DFT results

At the r²SCAN level, orthorhombic Sn$_{3}$In$_{2}$RuNb (space group Pmm2) shows a mass density of 7.26 g/cc, a decomposition energy ΔE$_{d}$ (compound minus competing phases) of 102 meV per atom, a cohesive energy of the solid of 3.97 eV per atom and a density of states at the Fermi level of 0.28 per eV per atom.

At the r²SCAN level, triclinic FeSiAsTe (space group P1) shows a mass density of 4.97 g/cc, a decomposition energy ΔE$_{d}$ (compound minus competing phases) of 253 meV per atom, a cohesive energy of the solid of 3.53 eV per atom and a density of states at the Fermi level of 0.19 per eV per atom.

According to r²SCAN, monoclinic MoHfZnO$_{6}$ (space group P2/c) has a mass density of 7.06 g/cc, a decomposition energy ΔE$_{d}$ (compound minus competing phases) of 28 meV per atom and a cohesive energy of the solid of 5.95 eV per atom.

According to r²SCAN+rVV10, orthorhombic MoBiS$_{3}$ (space group Pma2) has a mass density of 6.19 g/cc, a decomposition energy ΔE$_{d}$ (compound minus competing phases) of 79 meV per atom, a cohesive energy of the solid of 4.22 eV per atom and a density of states at the Fermi level of 0.20 per eV per atom.

According to r²SCAN, SrSc2O4 (space group Cmcm) has a mass density of 4.56 g/cc, a decomposition energy ΔE$_{d}$ (compound minus competing phases) of 32 meV per atom and a cohesive energy of the solid of 6.65 eV per atom. In the lab, SrSc2O4 (Pnma) shows a density of 4.59 g/cm³.

According to r²SCAN+rVV10, orthorhombic WAs (space group Pnma) has a mass density of 13.28 g/cc, a cohesive energy of the solid of 5.72 eV per atom and a density of states at the Fermi level of 0.379 per eV per atom.

At the r²SCAN level, CaRuO4 (space group P-1) shows a mass density of 4.45 g/cc and a cohesive energy of the solid of 5.10 eV per atom.

According to r²SCAN, tetragonal Al$_{2}$Co$_{2}$Mn$_{2}$SrGe$_{2}$ (space group I4mm) has a mass density of 5.89 g/cc, a decomposition energy ΔE$_{d}$ (compound minus competing phases) of 167 meV per atom, a cohesive energy of the solid of 3.99 eV per atom and a density of states at the Fermi level of 0.39 per eV per atom.

According to r²SCAN+rVV10, HfZnP (space group P4/nmm) has a mass density of 8.70 g/cc, a decomposition energy ΔE$_{d}$ (compound minus competing phases) of 219 meV per atom, a cohesive energy of the solid of 4.72 eV per atom and a density of states at the Fermi level of 0.31 per eV per atom.

At the r²SCAN+U level, monoclinic CuMnC$_{2}$O$_{6}$ (space group P2$_{1}$/c) shows a mass density of 4.04 g/cc and a decomposition energy ΔE$_{d}$ (compound minus competing phases) of 5 meV per atom.

At the r²SCAN level, monoclinic Ga$_{3}$CuO$_{6}$ (space group Pc) shows a mass density of 6.38 g/cc, a decomposition energy ΔE$_{d}$ (compound minus competing phases) of 38 meV per atom and a cohesive energy of the solid of 4.63 eV per atom.

At the r²SCAN+rVV10 level, SnIrTeSe6 (space group P-3m1) shows a mass density of 6.79 g/cc, a decomposition energy ΔE$_{d}$ (compound minus competing phases) of 84 meV per atom, a cohesive energy of the solid of 3.53 eV per atom and a density of states at the Fermi level of 0.29 per eV per atom.

At the r²SCAN level, hexagonal Nb$_{2}$CoN$_{3}$ (space group P$\bar{6}$2m) shows a mass density of 7.33 g/cc, a decomposition energy ΔE$_{d}$ (compound minus competing phases) of 52 meV per atom, a cohesive energy of the solid of 6.22 eV per atom and a density of states at the Fermi level of 0.24 per eV per atom.

According to r²SCAN, monoclinic Si$_{8}$B$_{12}$P (space group C2/m) (spin-restricted) has a mass density of 2.46 g/cc, a cohesive energy of the solid of 5.50 eV per atom and a density of states at the Fermi level of 0.081 per eV per atom.

According to r²SCAN+rVV10, monoclinic RuBi$_{2}$O$_{5}$ (space group C2/c) has a mass density of 9.78 g/cc, a decomposition energy ΔE$_{d}$ (compound minus competing phases) of 82 meV per atom and a cohesive energy of the solid of 4.48 eV per atom.

According to r²SCAN+rVV10, monoclinic MoBi$_{2}$O$_{5}$ (space group C2/m) has a mass density of 8.47 g/cc, a decomposition energy ΔE$_{d}$ (compound minus competing phases) of 128 meV per atom, a cohesive energy of the solid of 4.76 eV per atom and a density of states at the Fermi level of 0.10 per eV per atom.

According to r²SCAN+rVV10, trigonal AlTi$_{3}$P$_{4}$ (space group P3m1) has a mass density of 3.72 g/cc, a decomposition energy ΔE$_{d}$ (compound minus competing phases) of 86 meV per atom, a cohesive energy of the solid of 5.18 eV per atom and a density of states at the Fermi level of 0.35 per eV per atom.

At the r²SCAN level, orthorhombic TaAgS$_{3}$ (space group Pnma) shows a mass density of 5.57 g/cc, a decomposition energy ΔE$_{d}$ (compound minus competing phases) of 50 meV per atom and a cohesive energy of the solid of 4.67 eV per atom. When TaAgS3 (phase not stated) is measured, the density is 6.82 g/cm³ (orthorhombic, layered).

At the r²SCAN level, hexagonal AuLaGe (space group P6$_{3}$mc) shows a mass density of 9.45 g/cc, a decomposition energy ΔE$_{d}$ (compound minus competing phases) of -44 meV per atom, a cohesive energy of the solid of 4.72 eV per atom and a density of states at the Fermi level of 0.20 per eV per atom.

According to r²SCAN+rVV10, Ni2S3 (space group Pmmn) has a mass density of 3.94 g/cc, a cohesive energy of the solid of 4.11 eV per atom and a density of states at the Fermi level of 0.063 per eV per atom.

According to r²SCAN, orthorhombic Al$_{2}$ZnSrS$_{5}$ (space group C222) has a mass density of 3.01 g/cc, a decomposition energy ΔE$_{d}$ (compound minus competing phases) of 102 meV per atom and a cohesive energy of the solid of 4.24 eV per atom.

At the r²SCAN+rVV10 level, trigonal Hf$_{2}$PNSe (space group P$\bar{3}$m1) shows a mass density of 9.07 g/cc, a decomposition energy ΔE$_{d}$ (compound minus competing phases) of 50 meV per atom, a cohesive energy of the solid of 6.49 eV per atom and a density of states at the Fermi level of 0.17 per eV per atom.

According to r²SCAN+rVV10, MnP-type RhSb (spin-restricted) has a mass density of 9.90 g/cc, a cohesive energy of the solid of 4.83 eV per atom and a density of states at the Fermi level of 0.416 per eV per atom. Measurements on RhSb (MnP type, Pnma) find a density of 10.27 g/cm³ (bracketed value, consistent with X-ray cell).

At the r²SCAN+rVV10 level, Na7AgPd4Te8 (space group Cm) shows a mass density of 5.45 g/cc and a cohesive energy of the solid of 3.14 eV per atom.